Computed values

Formula; Space group; Functional; Result
RuAsO4; I41md; DFT-r2SCAN; "average Ru Bader charge 1.70 e; average As Bader charge 2.66 e; average O Bader charge -1.09 e"
CaYbInS4; Pnma; r2SCAN+rVV10; "average Ca Bader charge 1.55 e; average Yb Bader charge 1.89 e; average In Bader charge 1.33 e; average S Bader charge -1.19 e"
Ca2 O5 Te1; P21/c; DFT-r2SCAN; "average Ca Bader charge 1.62 e; average Te Bader charge 3.43 e; average O Bader charge -1.33 e"
Mg6Cu6Zn; P6/mmm; DFT-r2SCAN; "average Mg Bader charge 1.47 e; average Cu Bader charge -1.34 e; average Zn Bader charge -0.75 e"
La8 Ni1 Rh2 Ru1; P2/m; DFT-r2SCAN; "average La Bader charge 0.98 e; average Ni Bader charge -1.75 e; average Ru Bader charge -2.09 e; average Rh Bader charge -2.01 e"
S4 Sn1 Sr2; P21/c; r2SCAN+rVV10; "average Sr Bader charge 1.57 e; average Sn Bader charge 1.53 e; average S Bader charge -1.17 e"
Ni6 S5; Cmc21; DFT-r2SCAN; "average Ni Bader charge 0.52 e; average S Bader charge -0.62 e"
Cr1 N4 Sr1 Th1; P21/m; DFT-r2SCAN; "average Sr Bader charge 1.57 e; average Cr Bader charge 1.73 e; average Th Bader charge 2.48 e; average N Bader charge -1.44 e"
GeAsTe2; Pmmm; r2SCAN+rVV10; "average Ge Bader charge 0.37 e; average As Bader charge -0.05 e; average Te Bader charge -0.16 e"
double perovskite Ba2YbRuO6; -; DFT-r2SCAN; "average Ba Bader charge 1.58 e; average Yb Bader charge 2.11 e; average Ru Bader charge 2.13 e; average O Bader charge -1.24 e"
SrCaMgAsP; Cmc21; r2SCAN+rVV10; "average Sr Bader charge 1.45 e; average Ca Bader charge 1.39 e; average Mg Bader charge 1.57 e; average As Bader charge -2.20 e; average P Bader charge -2.20 e"
Sc2Au8Zn; Immm; DFT-r2SCAN; "average Sc Bader charge 1.73 e; average Au Bader charge -0.52 e; average Zn Bader charge 0.66 e"
Ca1 Pd2 Sb1; R-3m; DFT-r2SCAN; "average Ca Bader charge 1.45 e; average Pd Bader charge -0.66 e; average Sb Bader charge -0.13 e"
As3 Hf2 Ni3; Pnma; DFT-r2SCAN; "average Hf Bader charge 1.75 e; average Ni Bader charge -0.13 e; average As Bader charge -1.03 e"
Tl5PaS4; C2/m; r2SCAN+rVV10; "average Tl Bader charge 0.43 e; average Pa Bader charge 2.21 e; average S Bader charge -1.09 e"
CrSn4Se8; R-3m; r2SCAN+rVV10; "average Cr Bader charge 1.19 e; average Sn Bader charge 1.22 e; average Se Bader charge -0.76 e"